DFT results

Compound & Space group & Functional & Result \\
\hline
LiSiB & F$\bar{4}$3m, no. 216 & r2SCAN meta-GGA & net magnetization 0.00 Bohr magnetons per atom \\
niobium manganese boride (NbMn$_{2}$B$_{4}$) & Immm, no. 71 & r2SCAN meta-GGA & cell volume per atom 8.9 Å3/atom \\